Simulation summary

compound  space group  functional  magnetic moment [Bohr magnetons per atom]
BiAsTeSe2  P21/c  r2SCAN+D4  0.00
SrTiO3  R-3  r2SCAN+rVV10  0.00
K2BaSnTe4  I-42m  r2SCAN  0.00
CaH(NH2)  I41md  r2SCAN  0.00